DFT results

DFT-LDA predicts that PbZnSe₂ (No. 123) (using the PbCdSe₂ cell parameters) has a density of electronic states g(E) within roughly 0.2 eV on either side of the Fermi level of 0.256 states/eV per atom and an average Fermi velocity of 6.172 10⁵ m/s. GGA-PBEsol predicts that V₂Al (No. 139) (using the Nb₂Al cell parameters) has a density of electronic states g(E) within roughly 0.2 eV on either side of the Fermi level of 1.249 states/eV per atom, an average Fermi velocity of 2.133 10⁵ m/s, a modulus of rigidity (Hill average) of 47.90 GPa, a Young's modulus (Voigt–Reuss–Hill average) of 111.5 GPa, a c11 of 91.49 GPa and a c12 of 38.35 GPa.